Simulation summary

CoPtPdCu (F-43m) by HSE12s → magnetic moment per atom 0.64 μ_B/atom
SrLaFeSnO₆ (Pc) by r2SCAN+rVV10 (remark: not the ground state) → magnetic moment per atom 0.50 μ_B/atom
Co5Ni2Si2Ge2 (P3m1), +1% uniaxial strain along [11-20] by PBEsol → magnetic moment per atom 0.04 μ_B/atom
Pt3Mn4 (R3) by r²SCAN (remark: not the ground state) → magnetic moment per atom 2.40 μ_B/atom
cesium vanadium trichloride (P6₃/mmc), +0.5% biaxial strain in the (0001) plane by M06-SX (remark: doubtful: the run may have ended in a false, metastable or unconverged electronic or spin state) → magnetic moment per atom 0.50 μ_B/atom
CoNiFeCu (Pmm2) by r²SCAN → magnetic moment per atom 1.32 μ_B/atom
V₂Fe (I4/mmm), on the lattice of V2Ru by LDA → magnetic moment per atom 0.08 μ_B/atom
V₂Sn₂S₃Se₅ (P3m1), spins ferromagnetic by HSEsol → magnetic moment per atom 0.17 μ_B/atom
Co₂Pt₂PdNi (P4mm), +1.5% biaxial strain in the (001) plane, other dimensions held by r²SCAN → magnetic moment per atom 1.04 μ_B/atom
CrHgO₂ (R-3m), spins parallel by LDA → magnetic moment per atom 0.58 μ_B/atom
LiFeBr₂I₂ (C2) by WC → magnetic moment per atom 0.00 μ_B/atom
HfVS₄ (C2/m) by LDA → magnetic moment per atom 0.16 μ_B/atom
Co₄Pt₄Ni (I4/mmm) by PBEsol → magnetic moment per atom 0.99 μ_B/atom
Fe₅CoNi₂ (I4/mmm), -1% biaxial strain in the (001) plane by PBEsol → magnetic moment per atom 1.87 μ_B/atom
NpSn₃ (P4/mmm), +1.5% biaxial strain in the (100) plane by LDA → magnetic moment per atom 0.00 μ_B/atom
Fe₉Ge (C2/m), spins ferromagnetic by BEEF-vdW → magnetic moment per atom 2.03 μ_B/atom